DFT results

[Boltzmann equation in the hybrid HSE06] clinopyroxene CaCoSi₂O₆: proportion of lattice thermal conductivity due to interband phonon tunnelling at room temperature (Boltzmann transport, HSE06) = 9.12 %, average fractional linewidth Γ/ω at room temperature from the HSE06 phonon BTE = 1.69 %
[Boltzmann equation in the hybrid HSE06] margarosanite (Ca₂PbSi₃O₉): proportion of lattice thermal conductivity due to interband phonon tunnelling at room temperature (Boltzmann transport, HSE06) = 22.67 %, highest-to-lowest directional ratio of lattice thermal conductivity κ_l at room temperature obtained by solving the BTE with HSE06 = 1.50, smallest principal value of the HSE06 BTE lattice thermal conductivity tensor at room temperature = 1.47 W/(m K), HSE06 average phonon linewidth-to-frequency ratio at room temperature = 2.6 %, HSE06-BTE ⟨κ_l⟩ at room temperature = 1.72 W/(m K)